Tl$_{7}$InTe$_{4}$ (thallium indium telluride) (P3m1)
functional: r2SCAN
E$_{form}$: -0.34 eV/atom

Ti-Ni-Cu compound TiNi$_{2}$Cu (Pmmn)
functional: LDA
remark: doubtful: it includes the strain energy of another functional's geometry
E$_{form}$: -0.36 eV/atom

Ge2 Nb1 O6 Y1 (Amm2)
functional: r2SCAN+D3(BJ)-ATM
E$_{form}$: -2.38 eV/atom

Mg-Sc-Pd-Sn compound MgScPd$_{4}$Sn$_{2}$ (R$\bar{3}$m)
functional: r2SCAN
E$_{form}$: -0.78 eV/atom

Ca1 Cl1 S1 Tl1 (R3m)
functional: rev-vdW-DF2
E$_{form}$: -1.72 eV/atom

Hf2 S4 Te2 Zr1 (C2/m)
functional: r2SCAN+SOC
remark: doubtful: it includes the strain energy of another functional's geometry
E$_{form}$: -1.54 eV/atom

Ta$_{5}$Te$_{2}$ (tantalum telluride) (I4/mmm)
functional: rVV10
E$_{form}$: -0.13 eV/atom

Rh4Ag5 (I4/mmm)
functional: r2SCAN+rVV10
remark: doubtful: it includes the strain energy of another functional's geometry
E$_{form}$: 0.28 eV/atom